Calculated properties

## niobium vanadium oxide NbVO4 (P21/c, No. 14)
r2SCAN+U results
maximum phonon gap width Δω_max: 9 1/cm